DFT results

When a surface Hf atom (bonded to 6 O, and to O of the adsorbate; 3.1 Å below the adsorbate-free surface's top heavy atom) beside intact adsorbed SOCl2 on amorphous HfO₂ with 6.7 OH groups/nm² (coverage 0.84 per nm²) is calculated with r²SCAN+rVV10 (remark: one small patch, and a learned potential made the glass; at best metastable, as a reacted form is lower), the shortest Hf–O bond length is 2.00 Å, the Hf-O bond length (max) is 2.34 Å and the surface–adsorbate Hf–O bond length is 2.62 Å.